compound & space group & method & result \\
\hline
NaW$_{3}$Te$_{3}$ & C2/m & r²SCAN+rVV10 & spin polarisation of the current, negative for the minority spin 0.00 %; root-mean-square Fermi velocity 4.21 10⁵ m/s; lowest plasma frequency of any direction 0.29 eV; resistivity times mean free path 99.1 10⁻¹⁶ Ω m²; resistivity times mean free path, along the best axis 37.9 10⁻¹⁶ Ω m²; plasma frequency along a 0.29 eV \\
osmium digermanide & C2/m & r2SCAN & spin polarisation of the current, negative for the minority spin 0.00 %; lowest plasma frequency of any direction 0.47 eV; highest plasma frequency of any direction 1.06 eV; resistivity times mean free path 185.3 10⁻¹⁶ Ω m²; resistivity times mean free path, along the best axis 106.2 10⁻¹⁶ Ω m²; resistivity times mean free path, along the worst axis 425.4 10⁻¹⁶ Ω m² \\